Simulation summary

* dried a-SiO$_2$ slab with a free OH coverage of 1.4 nm⁻² and strained Si exposed at the surface, surface O atom (bonded to Si, and to C of the adsorbate; 1.8 Å below the adsorbate-free surface's top heavy atom) beside reacted CoCp(CO)2 (inserted into a surface Si-O bond), adsorption density 0.69 nm⁻²: r2SCAN+rVV10 (remark: one small patch, and a learned potential made the glass; the surface is metastable, as it has a lower form; other products may be lower) bond length O-Si 1.67 Å, bond length O-C (to the adsorbate) 1.37 Å
* free pair of neutral sodium and aluminum atoms, energies in the center-of-mass system, collision at zero impact parameter, lowest state found: scalar-relativistic MP2 (remark: not checked against measurements) distance of closest approach (at 1 eV) 2.115 Å, distance of closest approach (at 3 eV) 1.813 Å, distance of closest approach (at 10 eV) 1.372 Å, distance of closest approach (at 30 eV) 1.048 Å, distance of closest approach (at 100 eV) 0.787 Å, distance of closest approach (at 300 eV) 0.569 Å